At the r2SCAN meta-GGA level, a Pb substitutional on Sn (site 1 of 3) in Sn3Al2Zn3N8 (space group Pm, monoclinic) (1 of 6 replaced) shows a cell parameter a of 5.772 Å, a unit-cell parameter b of 3.341 Å, a cell length c of 10.85 Å, an average distance from the impurity site to the 4 nearest atoms of 2.178 Å and a change in cell volume per atom of 1.120 %.

At the PET-OMat-S (machine-learned potential) level, Ga10NiLa2 (space group I4/mmm, tetragonal) shows a mean atomic volume of 19.6 Å³ per atom.

According to DFT (PBEsol), a Ga substitutional on Fe in β-ferrous sulfate (1 of 8 replaced) has a total magnetic moment per cell of 27 μB and a maximum local spin moment of 3.388 μB.

At the MS0 level, AgYSSe (space group P2_1, monoclinic) shows a mean atomic volume of 23.3 Å³ per atom.

According to r2SCAN+D3(BJ), a 2D sheet of Mo2SeS3 (space group Pm, monoclinic) (2 monolayers) (remark: doubtful) has an electron affinity (EA) of 4.75 eV.

At the DFT (PBEsol) level, the (001) surface of osmium disilicide (OsSi2) (space group Cmce, orthorhombic) (10.3 Å thick layer) shows a vacuum work function of 5.00 eV.

According to MS0, neutral Cu on the Ga site (8-fold site) in Ga3CuIr4 (space group I4/mmm, tetragonal) (32-atom host supercell) has a density of electronic states g(E) within roughly 0.4 eV on either side of the Fermi level of 0.555 states/eV per atom.

According to r2SCAN meta-GGA, the (001) surface of CoNi5 (space group P2/m) (18.0 Å film) has a magnetization M of 0.90 Bohr magnetons per atom.